cerium thorium oxide (CeThO₄) (P4/mmm) | r²SCAN | net spin moment: 0.0 μB per atom
scandium copper carbide (Sc₃CuC) (R-3c) | r2SCAN+rVV10 | net spin moment: 0.0 μB per atom